Simulation summary

* TiY5N6 (C2/m, monoclinic), S atom occupying a N lattice site (S_N) (site 1 of 2), 1-in-18 replacement: HSE electronic DOS in a window of about ±0.4 eV centered on the Fermi energy 0.164 states/eV per atom
* V3W (Fm-3m), neutral W vacancy, 32-atom cell: r²SCAN electronic DOS in a window of about ±0.4 eV centered on the Fermi energy 1.302 states/eV per atom
* La6NiSn2 (Fm-3m), Cu substituting for Ni, 1 in 4: N12 electronic DOS in a window of about ±0.4 eV centered on the Fermi energy 1.304 states/eV per atom
* Pt9Ca2Sr (R-3m, rhombohedral), Ta atom occupying a Sr lattice site (Ta_Sr), 1-in-4 replacement: r²SCAN electronic DOS in a window of about ±0.4 eV centered on the Fermi energy 0.550 states/eV per atom
* Mo2Ti3WC6 (C2/m, monoclinic), neutral Ti monovacancy (V_Ti) (site 2 of 2), supercell size: 36 atoms: GGA-PBEsol electronic DOS in a window of about ±0.4 eV centered on the Fermi energy 0.323 states/eV per atom
* MoSnS2Se2 (P1, triclinic): LDA electronic DOS in a window of about ±0.4 eV centered on the Fermi energy 0.385 states/eV per atom
* NiCo2Rh (P4mm, tetragonal), neutral Rh monovacancy (V_Rh), supercell size: 32 atoms: r²SCAN electronic DOS in a window of about ±0.4 eV centered on the Fermi energy 0.944 states/eV per atom, spin polarisation near the Fermi level -60.80 %, net magnetic moment of the simulation cell (spin only) 42.61 Bohr magnetons, maximum local spin moment 2.047 Bohr magnetons
* Rh2BaGe2 (I4/mmm, tetragonal), As atom occupying a Ge lattice site (As_Ge), x_As = 25%: r2SCAN+SOC electronic DOS in a window of about ±0.4 eV centered on the Fermi energy 0.380 states/eV per atom
* Ga4Ag6Ca (P-6m2, hexagonal), Sn atom occupying a Ga lattice site (Sn_Ga) (9-fold site), 1-in-12 replacement: MS1 electronic DOS in a window of about ±0.4 eV centered on the Fermi energy 0.342 states/eV per atom
* Si2CGe (Cm), neutral Si vacancy (site 8 of 8), 48-atom cell: HSE electronic DOS in a window of about ±0.4 eV centered on the Fermi energy 0.111 states/eV per atom
* CuPd7 (Fm-3m, cubic): optB86b-vdW electronic DOS in a window of about ±0.4 eV centered on the Fermi energy 1.371 states/eV per atom
* Sn2In7 (P-31m, trigonal), Si atom occupying a Sn lattice site (Si_Sn), 1-in-6 replacement: r2SCAN+SOC electronic DOS in a window of about ±0.4 eV centered on the Fermi energy 0.454 states/eV per atom
* Pd5La2P2 (P4/mmm, tetragonal), S atom occupying a P lattice site (S_P), 1-in-8 replacement: r²SCAN electronic DOS in a window of about ±0.4 eV centered on the Fermi energy 0.315 states/eV per atom
* Sc4CNSeS (P2/m, monoclinic): vdW-DF-cx electronic DOS in a window of about ±0.4 eV centered on the Fermi energy 0.274 states/eV per atom
* Nb7ReRh8 (C2/m), far pair: MS0 electronic DOS in a window of about ±0.4 eV centered on the Fermi energy 0.707 states/eV per atom
* NiCoAs (P-62m, hexagonal): LDA electronic DOS in a window of about ±0.4 eV centered on the Fermi energy 0.911 states/eV per atom